Computed values

| formula | space group | system | theory | result |
|---|---|---|---|---|
| MgGaAlSe4 | I-4 | at 2 GPa | LDA | direction-averaged hole mass m_h (harmonic mean) 0.376 mₑ |
| Ti3Nb3Al2C4 | P3m1 | +1.5% biaxial strain in the (0001) plane, other dimensions held | PET-OMAD-S (machine-learned potential) | energy relative to the unstrained structure 6.905 meV/atom; average in-plane stress (tensile positive) 5.603 GPa |
| HfZrGeSiO8 | I-4 | - | HSE06@PBE | calculated lowest direct band-gap energy E_dir 6.284 eV |
| orthorhombic ZnSiN2 | - | - | PBE+D3(BJ)+U | cell volume per atom 10 Å³ per atom |
| Heusler VNi2Sn | Fm-3m | - | PBE | mean magnitude of the group velocity on the Fermi surface 1.935 10⁵ m/s |
| Li4Hf2SiGeO10 | P-4m2 | - | PBE | effective mass of electrons 0.72 mₑ |
| Fe3Ni4Hg | Pmmm | +0.8% biaxial strain in the (001) plane | PBE | cell volume per atom 13 Å³ per atom |
| Ge3Si5 | Pmm2 | +1% biaxial strain in the (001) plane | PET-OMat-S (machine-learned potential) | lowest zone-centre optic mode frequency (negative when imaginary) 85.37 cm^-1 |